First-principles data

Ba-Mg-Au compound Ba5Mg4Au4 [I4/m, #87] / r²SCAN / unscreened Drude plasma frequency ħω_p: 2.91 eV / minimum Drude plasma frequency over polarization directions: 2.55 eV / lowest-energy plasmon: 7.87 eV / plasmonic quality factor −ε_1/ε_2 at 633 nm: 0.75 / solar absorptance α_s (opaque): 35 % / daylight transmittance of a 10 nm film: 37 %
iridarsenite (iridium diarsenide) [P2_1/c, #14] / r²SCAN / r2SCAN band gap without spin-orbit coupling: 0.91 eV; vs experimental value: optical gap = 1.0 eV (298 K, approximate)